Computed values

With HSE06 ΔSCF on r2SCAN+rVV10 geometries, we obtain for a surface As atom (bonded to 3 Ga, and to Mo of the adsorbate; 0.3 Å below the adsorbate-free surface's top heavy atom) beside intact adsorbed MoO2Cl2 on clean GaAs(110) (adsorbed at an areal density of 0.74/nm²) (remark: its lab check passed, but had no case like this) a ΔE_B(As 3d5/2) relative to the substrate line of 0.35 eV.